Rb₂Pb(SeO₄)₂ (R3̄m) by r2SCAN (remark: has imaginary modes; without LO-TO splitting) => highest zone-center phonon 905 cm⁻¹